Computed values

Calculations on atomic silicon at the coherent boundary between (111)-oriented Cu and two-layer h-BN (solute coverage 1 atom per 0.66 nm², 1:1 coincidence cell, 0° rotation, BN strained 0.7% and 0.7%) with r2SCAN+rVV10 (remark: not checked against measurements; an idealized interface, with no sites tried inside the BN) yield a minimum segregation energy over all sites, relative to a substitutional site in bulk Cu (negative if bound) of -0.41 eV.

With r²SCAN, we obtain for Zr at the Σ9 (111)/(-1-15)[1-10] asymmetric tilt grain boundary in fcc Cu (substituting on the most open Cu site, one solute atom per 1.00 nm²) (remark: this method missed its lab check) a solute binding energy relative to a substitutional site in bulk Cu, negative if bound of -0.81 eV.

Calculations on interfacial Te in the Cu(111)/Si3N4(0001) coincidence interface (beta polymorph of Si3N4) (solute coverage 1 atom per 0.50 nm², 9:1 coincidence cell, 0° rotation, Si3N4 strained -0.3% and -0.3%) with r²SCAN (remark: not checked against measurements; an idealized interface, with no sites tried inside the Si3N4) yield a minimum segregation energy over all sites, relative to a substitutional site in bulk Cu (negative if bound) of -0.95 eV.

Calculations on molybdenum at the coincidence-lattice interface of copper (111) with the titanium-terminated (111) face of TiN (solute replacing the most compressed Cu atom, one per 0.66 nm², 4:3 surface-cell coincidence, 30° rotation, strain on TiN -2.4% and -2.4%) with r²SCAN (remark: not checked against measurements; an idealized interface, with no sites tried inside the TiN) yield a solute binding energy relative to a substitutional site in bulk Cu, negative if bound of -0.22 eV.

Calculations on La at the coincidence interface between Cu(111) and bcc Ta(110) (solute on the most compressed Cu site, 1 solute per 0.78 nm², 14:10 surface-cell match, 10.2° rotation, Ta strained 3.1% and -2.7%) with r²SCAN (remark: not checked against measurements; an idealized interface, with no sites tried inside the Ta) yield a solute binding energy relative to a substitutional site in bulk Cu, negative if bound of 0.20 eV.